{"formula": "HgMg2SeSTe", "sg": "Cm", "xc": "r²SCAN", "average volume per atom [A^3/atom]": 28}
{"formula": "NbCs2I6", "sg": "Fm-3m", "xc": "r²SCAN", "density of states N(E) averaged over approximately E_F ± 0.4 eV [states/eV per atom]": 0.800}
{"formula": "Ga3IrLa(100) surface", "sg": "I4mm", "case": "8.6 Å thick film", "xc": "SCAN+rVV10", "remark": "doubtful: it includes the strain energy of another functional's geometry", "surface energy γ [J m-2]": 1.4}
{"formula": "NiCuSrP2", "sg": "I-4m2", "xc": "rMS-RPBEl", "remark": "doubtful: it includes the strain energy of another functional's geometry", "ΔH_f [eV/atom]": -0.6}
{"formula": "La2PdO2", "sg": "I4/mmm", "case": "(100) surface, 3.9 Å film", "xc": "r²SCAN", "IP [eV]": 3.7}
{"formula": "NbW2", "sg": "Cmmm", "case": "(100) surface, 8.0 Å film", "xc": "r²SCAN", "average nearest-neighbour interatomic distance [Å]": 2.618, "slab thickness d between the centres of the outermost atoms [Å]": 6.409, "separation of the closest pair of atoms [Å]": 2.472}
{"formula": "AlV3Zr2", "sg": "R-3m", "xc": "vdW-DF-cx", "B_0 [GPa]": 141}
{"formula": "InZnAgTe3(010) surface", "sg": "Cm", "case": "8.9 Å thick film", "xc": "vdW-DF3-opt1", "calculated electronic band gap [eV]": 1.1}